First-principles data

Crystal; Symmetry; Method; Energy of formation [eV/atom]
Fr5HBr4; I4/m; r²SCAN; -1.66